{"compound": "AlCoCr2", "space_group": "F-43m", "method": "DFT (PBEsol)", "remark": "doubtful: it includes the strain energy of another functional's geometry", "formation energy from the elements [eV atom⁻¹]": -0.05}
{"compound": "CsRb3As4O8", "space_group": "Pm", "method": "HSE06@PBE", "computed band gap [eV]": 5.16}
{"compound": "Zn4MgS4Se", "space_group": "R3m", "system": "(11-20) face, slab thickness = 5.8 Å", "method": "DFT (r2SCAN)", "average nearest-neighbor distance [Å]": 2.300, "separation of the film's two opposite outermost atomic planes [Å]": 4.345, "minimum interatomic distance [Å]": 2.243}
{"compound": "Al7P4As3", "space_group": "R3m", "system": "neutral arsenic-site vacancy (site 3 of 3), 42 atoms per supercell", "method": "PBE+D3(BJ)", "remark": "doubtful", "net μ_spin per cell [Bohr magnetons]": 0.108, "highest spin moment of any atom [Bohr magnetons]": 0.021}
{"compound": "D024 HfPt3", "space_group": "P63/mmc", "system": "Nb substituting for Hf (site 1 of 2), 1 in 8", "method": "DFT (r2SCAN)", "a-axis length [Å]": 5.652, "c-axis length [Å]": 9.279, "average distance from the dopant site to its 12 nearest neighbors [Å]": 2.816, "change in cell volume per atom [%]": -0.272}
{"compound": "Al2GaNi2", "space_group": "P3m1", "method": "DFT (LDA)", "mean atomic volume [Å³/atom]": 13.0}
{"compound": "Pb4LiRh", "space_group": "I422", "method": "DFT (PBE)", "N(E) within ~0.4 eV of EF [states/eV per atom]": 0.473}
{"compound": "AlGaO3", "space_group": "R32", "system": "germanium atom occupying a gallium lattice site, with 25% germanium", "method": "DFT (PBEsol)", "remark": "doubtful: the moment doesn't fit the electron count, so bands are partly filled on this k-mesh", "net μ_spin per cell [Bohr magnetons]": 0.706, "highest spin moment of any atom [Bohr magnetons]": 0.244}
{"compound": "Ba2ZrTaO6", "space_group": "Fm-3m", "method": "DFT (LDA)", "mean atomic volume [Å³/atom]": 13.8}
{"compound": "ZrHfN2", "space_group": "C2/m", "system": "(010) face, slab thickness = 4.8 Å", "method": "DFT (PBE)", "average nearest-neighbor distance [Å]": 2.214, "separation of the film's two opposite outermost atomic planes [Å]": 3.092, "minimum interatomic distance [Å]": 2.191}
{"compound": "ZrHfP2Cl2", "space_group": "Pm", "system": "sheet, 2L", "method": "HSE06@PBE", "remark": "doubtful", "electron affinity χ [eV]": 5.03}
{"compound": "Zr7HfC5N3", "space_group": "Cm", "method": "DFT (r2SCAN)", "crystal density [g/cm³]": 7.554, "average nearest-neighbor distance [Å]": 2.308, "a-axis length [Å]": 11.40, "lattice constant b [Å]": 6.589, "c-axis length [Å]": 5.700, "β angle of the conventional unit cell [°]": 109.4}
{"compound": "antimony(III) telluride (Sb2Te3)", "space_group": "R-3m", "system": "sheet, 3L", "method": "hybrid DFT (HSE06)", "ionization potential (IP) [eV]": 4.72}
{"compound": "Sc2O2Se", "space_group": "I4/mmm", "system": "neutral selenium-site vacancy, 45-atom simulation cell, with respect to the elemental phases", "method": "PET-OMat-S (machine-learned potential)", "E_f [eV]": 3.00}
{"compound": "Al5InP6", "space_group": "P3m1", "system": "neutral aluminum-site vacancy (site 1 of 5), 48 atoms per supercell", "method": "PBE+D3(BJ)", "remark": "doubtful: the moment doesn't fit the electron count, so bands are partly filled on this k-mesh", "net μ_spin per cell [Bohr magnetons]": 1.444, "highest spin moment of any atom [Bohr magnetons]": 0.378}
{"compound": "MnNaP", "space_group": "P4/nmm", "system": "(100) face, slab thickness = 7.4 Å", "method": "DFT (PBEsol)", "magnetization M [Bohr magnetons per atom]": 0.66}
{"compound": "GaIn3AlP3As2", "space_group": "Pm", "method": "MACE-MPA-0 (machine-learned potential)", "bulk elastic modulus [GPa]": 66}
{"compound": "Ga3In2As5", "space_group": "C2", "system": "(100) face, slab thickness = 18.5 Å", "method": "AM05", "ionization potential (IP) [eV]": 4.60}
{"compound": "SrBa3", "space_group": "P6_3/mmc", "system": "neutral nitrogen interstitial, Sr-rich environment, 24 atoms per supercell", "method": "DFT (PBEsol)", "E_f [eV]": -1.16}
{"compound": "γ-yttrium pyrosilicate", "space_group": "P2_1/c", "system": "zirconium atom occupying an yttrium lattice site, with 12.5% zirconium", "method": "DFT (PBEsol)", "net μ_spin per cell [Bohr magnetons]": 0.999, "highest spin moment of any atom [Bohr magnetons]": 0.622}
{"compound": "Pt2SSe2Te", "space_group": "P3m1", "method": "optB88-vdW", "N(E) within ~0.4 eV of EF [states/eV per atom]": 0.281}
{"compound": "Re3S4Cl", "space_group": "P-1", "method": "PBE+D3(BJ)", "formation energy from the elements [eV atom⁻¹]": -0.68}
{"compound": "In2Ga4SeS5", "system": "Cd substituting for Ga (site 1 of 4) in a sheet, 1 in 12", "method": "DFT (r2SCAN)", "remark": "doubtful", "ionization potential (IP) [eV]": 6.28}
{"compound": "Ru2PtNi2Al5", "space_group": "P4/mmm", "system": "(110) surface, 6.4 Å film", "method": "DFT (PBEsol)", "work function φ [eV]": 4.79}